Simulation summary

LDA (VWN) gives Ni2CoSi6 (Immm) a N(E_F) of 0.147 states/eV per atom. TPSS gives Bi2RuFeO6 (R3) (+3% biaxial strain in the (0001) plane) a N(E_F) of 0.625 states/eV per atom, a spin polarisation near the Fermi level of 27.33 % and a max. atomic spin moment m_s of 3.718 μB. PBEsol predicts that a sheet of MnFeBr4 (+1% uniaxial strain in its plane, at right angles to a shortest lattice vector) has a N(E_F) of 0.876 states/eV per atom, a spin polarisation near the Fermi level of -100 %, a max. atomic spin moment m_s of 4.345 μB, an E_strained − E_unstrained of 0.400 meV atom⁻¹ and an in-plane uniaxial stress (+ tensile, − compressive) of 0.322 N/m. r2SCAN gives ordered Zr0.5Ti0.5Si2 (Amm2) a N(E_F) of 0.184 states/eV per atom. LDA predicts that cubic VC has a N(E_F) of 0.532 states/eV per atom and a mean magnitude of the group velocity on the Fermi surface of 4.897 10⁵ m/s. PBE gives CaCoO2 (P4/mmm) (+0.8% uniaxial strain along [100]) a N(E_F) of 0.769 states/eV per atom, a mean magnitude of the group velocity on the Fermi surface of 2.776 10⁵ m/s, a spin polarisation near the Fermi level of -76.91 %, a max. atomic spin moment m_s of 1.805 μB, an E_strained − E_unstrained of 0.377 meV atom⁻¹ and an applied uniaxial stress (σ > 0 for tension) of 1.339 GPa. r2SCAN gives InAgTe2 (P3m1) a N(E_F) of 0.118 states/eV per atom. r2SCAN predicts that TaGeSi (I4mm) (+2% uniaxial strain along [110], other dimensions held) has a N(E_F) of 0.267 states/eV per atom, a mean magnitude of the group velocity on the Fermi surface of 8.338 10⁵ m/s, an E_strained − E_unstrained of 7.325 meV atom⁻¹ and an applied uniaxial stress (σ > 0 for tension) of 7.431 GPa. TPSS predicts that B2 PdMn (remark: not the ground state) has a N(E_F) of 0.525 states/eV per atom, a spin polarisation near the Fermi level of -48.57 % and a max. atomic spin moment m_s of 4.015 μB. Experiment gives PdMn (CuAuI type, P4/mmm) an ordered moment of 4.4 μB (for Mn, 298 K, neutron diffraction). PBEsol predicts that AgTi3 (Pm-3m) has a N(E_F) of 2.206 states/eV per atom, a mean magnitude of the group velocity on the Fermi surface of 1.521 10⁵ m/s, a G_H of 19.26 GPa, an E_Hill of 54.97 GPa, an elastic stiffness constant C11 of 156.8 GPa and an elastic stiffness constant C12 of 110.4 GPa. PBE gives ordered Ge0.375Sn0.375Si0.25 (Cm) (P = 4.5 GPa) a N(E_F) of 0.029 states/eV per atom. PBE+D3(BJ) gives Sn3Mg (P63/mmc) a N(E_F) of 0.562 states/eV per atom.